First-principles data

We ran r²SCAN on NiPd6Pt [No. 123] and found that its interband ε2 (0.5 eV) is 117, its interband ε2 (0.75 eV) is 62, its interband ε2 (1 eV) is 46, its interband ε2 (1.25 eV) is 37, its interband ε2 (1.5 eV) is 31 and its interband ε2 (2 eV) is 18.
When Ca2Au3Ga [No. 8] is calculated with r²SCAN, the interband ε2 (0.5 eV) is 92, the interband ε2 (0.75 eV) is 53, the interband ε2 (1 eV) is 34, the interband ε2 (1.25 eV) is 22, the interband ε2 (1.5 eV) is 16 and the interband ε2 (2 eV) is 12.